{"formula": "Ge2SeTe", "sg": "R3m", "case": "(11-20) surface, 8.2 Å film", "xc": "HSE06", "computed band gap [eV]": 1.25}
{"formula": "monoclinic Pd5Al6", "sg": "C2/m, #12", "case": "(010) facet, 12.6 Å film", "xc": "HSE06", "computed band gap [eV]": 0.00}
{"formula": "monoclinic Sn3GeSi2", "sg": "Cm, #8", "case": "(010) facet, 8.5 Å film, hydrogen-capped", "xc": "rMS-RPBEl", "ionization energy [eV]": 4.54}
{"formula": "trigonal RbMgCrF6", "sg": "P312, #149", "case": "(11-20) facet, 5.2 Å film", "xc": "r2SCAN", "electron affinity [eV]": 4.46}
{"formula": "Re2SSe2Te", "sg": "P-1", "case": "sheet, 1 layer", "xc": "HSE06+D3", "computed band gap [eV]": 1.84}
{"formula": "tetragonal lithium gallate (LiGaO2)", "sg": "I-42d, #122", "case": "(110) facet, 9.5 Å film", "xc": "HISS", "ionization energy [eV]": 7.97}
{"formula": "TaNb2Cd2", "sg": "I4/mmm", "xc": "MS-PBEl", "density of states within about 0.4 eV of the Fermi level [states/eV per atom]": 0.631}
{"formula": "α-titanium", "case": "(10-11) facet, 19.8 Å film", "xc": "HISS", "remark": "doubtful: it includes the strain energy of another functional's geometry", "surface energy [J/m2]": 2.29, "experiment": "Ti (P63/mmc): mean surface energy 1.7 J/m²"}
{"formula": "orthorhombic V4C2Si", "sg": "Cmcm, #63", "case": "neutral Si monovacancy, 42-atom cell", "xc": "r2SCAN", "density of states within about 0.4 eV of the Fermi level [states/eV per atom]": 0.587}
{"formula": "tetragonal ScRu4Sn6", "sg": "I-42m, #121", "xc": "HSE06", "remark": "doubtful: it includes the strain energy of another functional's geometry", "energy of formation [eV/atom]": -0.35}
{"formula": "orthorhombic CsUAgSe3", "sg": "Cmcm, #63", "case": "(110) facet, 12.1 Å film", "xc": "PBEsol", "net moment [μB/atom]": 0.33}
{"formula": "tetragonal W2MoGe3Si3", "sg": "I4mm, #107", "xc": "PET-OMAD-S (machine-learned potential)", "remark": "without LO-TO splitting", "top optical phonon [cm-1]": 387}
{"formula": "orthorhombic MoNi2", "sg": "Cmcm, #63", "xc": "MS1", "remark": "doubtful: it includes the strain energy of another functional's geometry", "energy of formation [eV/atom]": -0.05}
{"formula": "monoclinic Ru2PdNiSiGe3", "sg": "Cm, #8", "xc": "PET-OMat-S (machine-learned potential)", "volume [Å³/atom]": 14.7}
{"formula": "trigonal LaYCu2O4", "sg": "P-3m1, #164", "xc": "r2SCAN", "energy of formation [eV/atom]": -2.51}
{"formula": "tetragonal TaPd", "sg": "P4/nmm, #129", "case": "Cd replacing Pd, 1 in 16", "xc": "PBEsol", "density of states within about 0.4 eV of the Fermi level [states/eV per atom]": 0.675}
{"formula": "rhombohedral CsRb2Ag3As2", "sg": "R-3m, #166", "xc": "TM", "volume [Å³/atom]": 29.4}
{"formula": "monoclinic V11Ru", "sg": "C2/m, #12", "case": "Ta replacing vanadium (site 3 of 5), 1 in 22", "xc": "BEEF-vdW", "remark": "doubtful: it includes the strain energy of another functional's geometry", "substitution energy [eV]": 0.33}
{"formula": "monoclinic Mg2Zn4S3Se3", "sg": "Cm, #8", "case": "neutral S monovacancy (site 1 of 3), 24-atom cell, from the pure elements", "xc": "LDA", "remark": "doubtful: it includes the strain energy of another functional's geometry", "defect formation energy [eV]": 4.04}
{"formula": "silver tetrachloroaurate (AgAuCl4)", "case": "neutral Cl monovacancy (1-fold site) in a sheet, 36-atom cell", "xc": "PBEsol", "net spin moment of the cell [μB]": 1, "largest spin moment on one atom [μB]": 0.317}
{"formula": "Zr2PtGe", "sg": "P21/m", "xc": "PBEsol", "energy of formation [eV/atom]": -0.96}
{"formula": "rhombohedral Ba2NiCu", "sg": "R3m, #160", "case": "(11-20) facet, 4.3 Å film", "xc": "r2SCAN", "density of states within about 0.2 eV of the Fermi level [states/eV per atom]": 0.961}
{"formula": "Ba3Mn2CoO9", "sg": "R3m", "case": "neutral Ba vacancy (site 2 of 3), 30-atom cell, from the pure elements", "xc": "PBEsol", "defect formation energy [eV]": 7.81}
{"formula": "rhombohedral Sc2In2S", "sg": "R-3m, #166", "xc": "r2SCAN", "density of states within about 0.2 eV of the Fermi level [states/eV per atom]": 0.602}
{"formula": "monoclinic AgHg2InS4", "sg": "Cm, #8", "xc": "r2SCAN", "lattice constant a [Å]": 15.21, "lattice constant b [Å]": 4.147, "lattice constant c [Å]": 7.212}
{"formula": "GaB4P5", "sg": "R3m", "case": "Sn substituting for Ga, 1 in 4", "xc": "r2SCAN", "substitution energy [eV]": 2.77}
{"formula": "orthorhombic TaCoTe5", "sg": "Cmcm, #63", "xc": "rVV10", "bulk modulus [GPa]": 40}
{"formula": "D019 WCo3", "sg": "P63/mmc", "case": "Ir substituting for W, 1 in 6", "xc": "TM", "remark": "doubtful: it includes the strain energy of another functional's geometry", "substitution energy [eV]": 0.91}
{"formula": "Na2AgSbBr6", "sg": "R3", "case": "I substituting for Br (site 1 of 2), 1 in 24", "xc": "PBEsol", "computed widest gap near the Fermi level [eV]": 1.607, "computed gap between filled and empty levels [eV]": 1.607}
{"formula": "Sc2S2BrI", "case": "sheet", "xc": "HSE06", "remark": "doubtful", "electron affinity [eV]": 4.01}
{"formula": "beta-silver gallium oxide", "case": "(100) facet, 5.5 Å film", "xc": "LDA", "ionization energy [eV]": 6.04}
{"formula": "hexagonal Hf3Ir2Au3", "sg": "P-62m, #189", "case": "neutral Hf on the Ir site, 24-atom cell", "xc": "r2SCAN", "mean outward shift of the defect site's first shell of neighbours [Å]": 0.047, "largest shift of a host atom [Å]": 0.456}